First-principles data

compound & symmetry & functional & mixing energy relative to In$_4$AlSb$_5$ and In$_4$AlAs$_5$ in the I-4 structure [meV/atom] \\
\hline
In4AlSb4As & P1 & PBE & 6.229 \\